ordered MgSe0.5Te0.5 [R3m, rhombohedral] by evGW0@PBEsol => calculated E_g 3.20 eV
Lu3BiO3 [C2/m] by r2SCAN+D3(BJ)-ATM => E_form -3.01 eV per atom
ZrNbAl4 [F-43m, cubic] by LDA => V/N 16.1 Å³ per atom
PbCdSn2Se4 [P2/m, monoclinic], -0.8% biaxial strain in the (001) plane by BEEF-vdW => energy relative to the unstrained structure 0.849 meV atom⁻¹, mean in-plane normal stress in the tension-positive convention -0.554 GPa